## Ag$_{2}$BrH$_{6}$IN$_{2}$ (Pm, monoclinic)
r²SCAN+D3(BJ) results
remark: doubtful: it includes the strain energy of another functional's geometry
energy of mixing from AgH3NBr and AgH3NI in the P21/m structure: 3.811 meV/atom